diffusion of the O self-interstitial along the (110) twin boundary in monoclinic ZrO2, defect charge 0 by HSE06 (remark: the same calculation in r2SCAN missed its lab check) -> energy change on moving the defect from bulk ZrO2 to the boundary (negative if energetically favourable) -0.40 eV